compound	symmetry	case	method	remark	highest zone-center phonon frequency [cm-1]
Ca₃Cu₂FeO₆	C2/m, No. 12	-	PET-OMat-S (machine-learned potential)	without LO-TO splitting	581
Br₃CsK₂	P3̄m1, No. 164	-	PET-MAD-S 1.6+D3(BJ) (machine-learned potential)	without LO-TO splitting	146
La₂O₆SnSr	R3̄, No. 148	-	r2SCAN	without LO-TO splitting	625
CsNbRb₂Se₃Te	Cm, No. 8	+3% [010] uniaxial strain	HISS	without LO-TO splitting	329
Pt₂S₆SeTeTi₂	Cm, No. 8	lattice parameters set to Sn₂Pt₂S₆TeSe values	r²SCAN+D3(BJ)	without LO-TO splitting	405
C₃HfMoTi	P3m1, No. 156	-	PBEsol	without LO-TO splitting	700
CGe₂Pb₂Sn	I4̄m2, No. 119	-	PBEsol	without LO-TO splitting	406
AlInPdRu	F4̄3m, No. 216	-	PBEsol	without LO-TO splitting	246
Hf₂MnW₃	R3̄m, No. 166	-	HSE06	without LO-TO splitting	286
gold trifluoride (AuF₃)	P6₃22, No. 182	-	PBEsol	without LO-TO splitting	491
TiCoSi	P-62m	-	HISS	without LO-TO splitting	481
Cd₄SeTe₅Zn₂	P3m1, No. 156	-	Stillinger-Weber (force field)	without LO-TO splitting	286
Ag₂LaZn	R3̄m, No. 166	-	PET-OMAD-S (machine-learned potential)	without LO-TO splitting	153
BeCdHgTe3	P3m1	-	r2SCAN	without LO-TO splitting	460
Ni4Cu3	R3	-	SevenNet-0 (machine-learned potential)	without LO-TO splitting	239
B2AsSb	R3m	-	PBEsol	without LO-TO splitting	674
C₂N₂NiSSe	Cm, No. 8	-	rVV10	without LO-TO splitting	2107
BaSr5SSe3Te2	Cm	-	PBEsol	without LO-TO splitting	189
AlAuCs₂H₆	Cm, No. 8	lattice parameters set to Cs₂AuGaH₆ values	HSE06	doubtful: it relaxed to a cell whose proportions differ from the given one's by over 8%; without LO-TO splitting	2061
Ti5Ag3	P-4m2	-	PET-OMat-S (machine-learned potential)	without LO-TO splitting	278
Ge₂NbSb₂Zr	P4mm, No. 99	-	MACE-MPA-0 (machine-learned potential)	without LO-TO splitting	235
YAg2Zn2	I4/mmm	-2.4% biaxial strain in the (110) plane	PET-OMat-S (machine-learned potential)	without LO-TO splitting	242
Pb2Zn2Se3Te	C2	-	r2SCAN	without LO-TO splitting	211
AgMgRuSi	F4̄3m, No. 216	-	SevenNet-0 (machine-learned potential)	without LO-TO splitting	282